Computed values

Formula	System	Method	Calculated VBM–CBM gap [eV]
Mg2PbS3	(11-20) film, about 8 Å thick (on the ordered crystal's own axes), with Sn for the outermost Pb	HSE06	2.3